Computed values

r2SCAN+D3(BJ) gives S incorporated on the O sublattice (S_O) (next to 1 Mo) in lanthanum molybdenum oxide La6MoO12 in R-3 (8.33% S) a calculated maximum bandgap in the neighbourhood of the Fermi energy of 2.187 eV and a calculated HOMO-LUMO energy gap ΔE_HL of 2.187 eV.
LC-ωPBE+SOC gives the mercury zinc telluride HgZnTe2 in P1 a calculated maximum bandgap in the neighbourhood of the Fermi energy of 4.931 eV and a calculated HOMO-LUMO energy gap ΔE_HL of 4.931 eV.
HSE06 predicts that P incorporated on the Te sublattice (P_Te) (next to 1 Cd and 3 Hg) in Cd3HgS2Te2 in R3m (1 in 8) has a calculated maximum bandgap in the neighbourhood of the Fermi energy of 0.575 eV and a calculated HOMO-LUMO energy gap ΔE_HL of 0.000 eV.
HSE06 gives S incorporated on the Sb sublattice (S_Sb) in Ga5AlAs5Sb in Cm (1 in 4) a calculated maximum bandgap in the neighbourhood of the Fermi energy of 1.198 eV and a calculated HOMO-LUMO energy gap ΔE_HL of 0.000 eV.